Calculated properties

compound, space group, case, functional, remark, result
MoPt2Si3, Pmc21, -2.25% uniaxial strain along [001], DFT-PBE, -, "density of states within about 0.4 eV of the Fermi level 0.215 states/eV per atom; energy relative to the unstrained cell 7.180 meV/atom; uniaxial stress, positive in tension -7.032 GPa"
MgMn4O8, #166, ISPIN = 1, DFT-r2SCAN, doubtful, density of states within about 0.4 eV of the Fermi level 1.202 states/eV per atom